Calculated properties

A (120) slab of FeIr₄ (I4/m, tetragonal) was studied in DFT-r2SCAN, where its work function equals 4.76 eV.